DFT results

formula  symmetry  system  theory  remark  result  measured
Ta2Ga3  -  (100) film, about 10 Å thick ({310} on the underlying cubic axes), with Zn for the outermost Ga  PBE  -  electronic density of states near the Fermi level (within about 0.2 eV) 0.509 states/eV per atom  -
Sr2ZrRuO6 (strontium zirconium ruthenium oxide)  I4/m  -  r²SCAN  -  electronic density of states near the Fermi level (within about 0.4 eV) 0.255 states/eV per atom; DOS spin polarization near E_F -99.71 %; maximum site-projected spin moment 1.462 μB  -
Co(001) surface  Fm-3m  8.7 Å film  r²SCAN  doubtful: it includes the strain energy of another functional's geometry  surface energy 2.5 J/m^2  Co (Fm-3m): mean surface energy 2.282 J/m² (high temperature, near melting point)
Ta2NbGe4Si2(001) surface  C222  13.4 Å film  r²SCAN  -  surface energy 1.9 J/m^2  -
Na-Y-Ag-In compound NaYAgIn  P4mm  -  r²SCAN  doubtful  mean Fermi velocity ⟨v_F⟩ 4.040 10⁵ m/s  -
Y2Sc3N5 (yttrium scandium nitride)  C2/m  -  PBEsol  -  lattice parameter a 10.33 Å; lattice constant b 4.655 Å; cell parameter along the c axis 7.316 Å; β angle of the conventional unit cell 134.8 deg  -
GeSb2SeTe3  -  neutral vacancy on the Se sublattice in a sheet, 28-atom cell, from the pure elements  PBEsol  -  defect formation energy 1.7 eV  -
Ca-Be-Ti-Pb compound CaBeTiPb2  P4/nmm  (100) surface plane, 4.5 Å film  PBE  -  average nearest-neighbor distance ⟨d_NN⟩ 2.720 Å; slab thickness d between the centres of the outermost atoms 2.966 Å; closest atom–atom distance 2.571 Å  -
NbVO4 (niobium vanadium oxide)  I4_1md  -  PBEsol  -  speed of sound (shear waves, polycrystal) 4.415 km s⁻¹; elastic Debye temperature θ_D 665.2 K  -
YSc2InN4 (yttrium scandium indium nitride)  C2/m  neutral Sc-on-Y antisite defect, 32-atom cell, from the pure elements  optB88-vdW  doubtful: it includes the strain energy of another functional's geometry  defect formation energy -0.4 eV  -
Nb2CN  P3m1  -  PBE  -  electronic density of states near the Fermi level (within about 0.2 eV) 0.719 states/eV per atom  -
SiGe5N8  Pm  neutral vacancy on the N sublattice (site 3 of 8), 28-atom cell  PBE+D3(BJ)  doubtful  total magnetization of the cell 0.170 μB; maximum site-projected spin moment 0.042 μB  -